HSE06 run on F-decorated dangling bond on an As atom bonded to two Ga and one In near the interface between Al2O3 and the In0.5Ga0.5As(110) substrate, 1.0 Å into the In0.5Ga0.5As from interface 2, the lower (110) face of In0.5Ga0.5As against Al2O3 (remark: one site in one model; the site was built around H, so may be tight; a lower structure may be missing; the passivant also bonds to other atoms; not checked against measurements) finished: defect passivation energy with a reservoir of F2 molecules and a mid-gap Fermi level in In0.5Ga0.5As (negative for an exothermic reaction) = -2.27 eV, passivation reaction energy (negative if exothermic) from HF, releasing 1/2 H2 (Fermi level at mid-gap of In0.5Ga0.5As) = 0.64 eV